According to DFT-PBEsol, MgTaNbO6 [#102] (+0.75% biaxial strain in the (001) plane) has a computed electronic band gap of 2.47 eV.
In experiments on Ni (Fm-3m), the bulk modulus is 186 GPa (isothermal). According to SevenNet-0 (machine-learned potential), Ni [#225] has a bulk modulus B0 of 225 GPa.
According to DFT-PBEsol, Al5PAs4 [#160] (-1% biaxial strain in the (0001) plane) has a (0001) out-of-plane strain of 0.553 %.
At the DFT-PBE level, ZrTiSi2 [Pmmn] shows a formation energy per atom of -0.56 eV per atom.
At the PET-OMAD-S (machine-learned potential) level, CuPt-ordered InGaP2 [R3m] (-2% biaxial strain in the (0001) plane) shows an energy difference ΔE with respect to the unstrained lattice of 8.294 meV atom⁻¹ and an average in-plane normal stress (+ tensile, − compressive) of -3.015 GPa.
According to DFT-PBEsol, HfGeO4 [#31] (on the lattice of HfTiO4) has a computed lowest direct bandgap of 3.683 eV.
According to DFT-PBEsol, ScNbB4 [#191] has a density of states N(E) averaged over approximately EF ± 0.2 eV of 0.158 states/eV per atom, a GH of 247.0 GPa, an E_VRH of 556.7 GPa, an elastic stiffness constant C11 of 620.1 GPa, an elastic stiffness constant C12 of 58.27 GPa and an elastic stiffness constant C13 of 115.1 GPa.
At the MEAM (force field) level, Co7Ni [#25] shows a GH of 88.51 GPa, an E_VRH of 231.7 GPa, a Poisson's ratio νH in the Hill approximation of 0.309, a longitudinal wave speed cL in a polycrystal of 6.008 km s⁻¹, a transverse wave speed cT in a polycrystalline solid of 3.160 km s⁻¹ and a Debye temperature from elastic wave velocities of 472.6 K.
At the PET-OMat-S (machine-learned potential) level, InScAl2N4 [#111] shows a lowest Γ-point phonon frequency excluding acoustic modes (imaginary reported as negative) of 174.7 cm⁻¹.
According to DFT (LDA), an ultrathin sheet of GeBiSbS4 (remark: doubtful) has a work function φ of 6.26 eV.
According to MACE-MPA-0 (machine-learned potential), HfNbGe2O8 [I-4m2] has a lowest Γ-point phonon frequency excluding acoustic modes (imaginary reported as negative) of 123.8 cm⁻¹.
According to PBE+U, CoV2O3F6 [#5] has a cell volume per atom of 13.5 Å³/atom.
According to DFT-PBEsol, Mn2Co4GaSn [#166] has a magnetization M of 1.14 Bohr magnetons per atom.
At the PBE+D3(BJ) level, an ultrathin sheet of BiSbTe3 (-1.5% biaxial strain in its plane) shows an effective mass of electrons of 0.10 m₀.
At the DFT-PBEsol level, Zn4SiS6 [#9] shows a computed lowest direct bandgap of 1.605 eV.
At the DFT-PBEsol level, Ge5SiN8 [#166] (+3% biaxial strain in the (0001) plane) shows a (0001) out-of-plane strain of -0.826 %.